Calculated properties

reduced-density amorphous InGaZnO$_4$ (ρ = 4.75 g cm⁻³), O atom (bonded to 1 In and 2 Ga; 2.83 Å from the defect) at an O vacancy (charge 0; the missing O was bonded to 3 In and 1 Ga; nearest metals In at 2.0 Å, Ga at 2.0 Å, In at 2.2 Å, In at 2.5 Å and Zn at 3.5 Å) by HSE06 on r2SCAN geometries (remark: such values missed their lab check; a learned potential made the glass) -> ¹⁷O NMR quadrupolar coupling parameter C_Q 4.56 MHz